Within r2SCAN with HSE06 band edges, Al_Hf in Sr₃CaHf₄O₁₂ (space group Pm, monoclinic) (growth environment most conducive to this defect, lattice site 2c (0.99, 0.25, 0.47)) is found to have a midgap formation energy of 0.13 eV.